Simulation summary

compound; symmetry; system; functional; net spin moment of the cell [μB]; largest spin moment on one atom [μB]
CuBC4N4; P-43m; Mo at the Cu position, sublattice concentration 1/4; DFT-PBEsol; 1; 0.231